According to hybrid DFT (HSE06), hexagonal Pd$_{6}$Ge$_{2}$As(10-10) surface [#189] (t$_{film}$ = 5.9 Å) has a density of states within about 0.2 eV of the Fermi level of 0.328 states/eV per atom.